Simulation summary

Compound	Symmetry	Case	Functional	Remark	Result
Cd<sub>6</sub>ZnS<sub>7</sub> (cadmium zinc sulfide)	R3m, #160	-	r²SCAN	-	average volume per atom 24.5 Å³ per atom
TiCoGe	P63/mmc	-	HISS	doubtful: a missing or small moment may come from starting with too little spin, or none; without LO-TO splitting	highest Γ-point phonon frequency 381 1/cm
MgCdS<sub>2</sub> (magnesium cadmium sulfide)	R3m, #160	ε<sub>biax</sub> = -0.75% in the (0001) plane	GGA-PBEsol	-	average volume per atom 23.5 Å³ per atom
TiNb<sub>3</sub>C<sub>3</sub> (titanium niobium carbide)	R3m, #160	-	MS0	-	mean density of states in a window of roughly ±0.2 eV centred on E<sub>F</sub> 0.543 states/eV per atom
Ag-Cu-Ga compound AgCuGa	P-6m2, #187	-	GGA-PBEsol	-	softest optical mode frequency at q = 0 (negative if unstable) 37.09 1/cm
Ag<sub>4</sub>S<sub>7</sub>Te	P1, #1	(001)-plane biaxial strain: +3.6%, cell clamped out of plane	r2SCAN+SOC	-	computed E<sub>g</sub> 1.67 eV
Ti<sub>4</sub>Zr<sub>4</sub>Bi<sub>3</sub>Sb (titanium zirconium bismuth antimonide)	Amm2, #38	-	PBEsol+DMFT	-	largest persistent d-electron local moment in the paramagnet 0.503 μ_B; largest instantaneous d-shell magnetic moment 1.762 μ_B; mass enhancement factor 1.282
Ba-Mg-Hg-Al compound BaMgHg<sub>2</sub>Al<sub>2</sub>	P-3m1, #164	-	AM05	-	average volume per atom 24.4 Å³ per atom